Computed values

crystal & system & functional & remark & q_Al (IAO, ground state) [e] \\
\hline
bilayer of a-Al$_{2}$O$_{3}$ on top of a-Si$_{3}$N$_{4}$ & Al atom (bonded to 3 O at 1.74 to 1.80 Å and 1 N at 1.88 Å; 1.4 Å into the amorphous Al2O3 from the interface) in a stack & HSE06 & one small model of the interface & 1.28 \\
Al$_{2}$O$_{3}$ (amorphous) on (11$\bar{2}$0) ZnO & Al atom (bonded to 4 O at 1.77 to 1.79 Å; 0.8 Å into the amorphous Al2O3 from the interface) in a stack & HSE06 & one small model of the interface & 1.22 \\
Al$_{2}$O$_{3}$ on (0001)-oriented SiC (4H polytype) & Al atom (bonded to 4 O at 1.77 to 1.89 Å; 1.5 Å into the amorphous Al2O3 from the interface at the C face (000-1) of 4H-SiC) in a stack & HSE06 & one small model of the interface & 1.36 \\
bilayer of a-Al$_{2}$O$_{3}$ on top of a-InGaZnO$_{4}$ & Al atom (bonded to 4 O at 1.74 to 1.80 Å; 1.9 Å into the amorphous Al2O3 from the interface) in a stack & HSE06 & one small model of the interface & 1.36 \\
amorphous Al2O3 on bixbyite In2O3(001) & Al atom (bonded to 4 O at 1.73 to 1.83 Å; 1.0 Å into the amorphous Al2O3 from the interface) in a stack & HSE06 & one small model of the interface & 1.31 \\
o-phase Hf$_{0.5}$Zr$_{0.5}$O$_{2}$(100) on an amorphous Al$_{2}$O$_{3}$ layer & Al atom (bonded to 5 O at 1.80 to 1.91 Å; 3.9 Å into the amorphous Al2O3 from the interface) in a stack & HSE06 & one small model of the interface; the alloy is an ordered stand-in & 1.33 \\
amorphous Al$_{2}$O$_{3}$/monolayer MoS$_{2}$ stack & Al atom (bonded to 4 O at 1.72 to 1.81 Å; 1.9 Å into the amorphous Al2O3 from the interface) in a stack & HSE06 on HSE06+D3(BJ) geometries & one small model of the interface & 1.37 \\
Al2O3 on Al0.25Ga0.75N(0001) & Al atom (bonded to 2 O at 1.79 to 1.94 Å and 2 N at 1.87 to 1.89 Å; 2.0 Å from the defect's centre; 0.8 Å into the Al0.25Ga0.75N from the interface at the Ga face (0001) of Al0.25Ga0.75N) at an N vacancy (charge +3; 1.5 Å into the Al0.25Ga0.75N from the interface at the Ga face (0001) of Al0.25Ga0.75N) in a stack & HSE06 & one small model of the interface; the glass has partly ordered; includes a wider rearrangement of the stack; atoms move off their sites & 1.20 \\
Al$_{2}$O$_{3}$/Ge(001) & Al atom (bonded to 4 O at 1.69 to 1.84 Å; 1.6 Å into the amorphous Al2O3 from the interface) in a stack & HSE06 & one small model of the interface & 1.33 \\
bilayer of a-Al$_{2}$O$_{3}$ on top of a-In$_{3}$GaZn$_{2}$O$_{8}$ & Al atom (bonded to 4 O at 1.74 to 1.82 Å; 4.8 Å from the defect's centre; 0.3 Å into the amorphous In3GaZn2O8 from the interface) at an O vacancy with added NH (charge +3; spin moment 1 μB; 1.0 Å into the amorphous In3GaZn2O8 from the interface) in a stack & HSE06 & one small model of the interface; includes a wider rearrangement of the stack; atoms move off their sites & 1.30 \\
Al$_{2}$O$_{3}$ on In$_{0.5}$Ga$_{0.5}$As(001) (cation-term.) & Al atom (bonded to 4 O at 1.70 to 1.79 Å; 1.4 Å into the amorphous Al2O3 from the interface) in a stack & HSE06 & one small model of the interface; the alloy is an ordered stand-in & 1.33 \\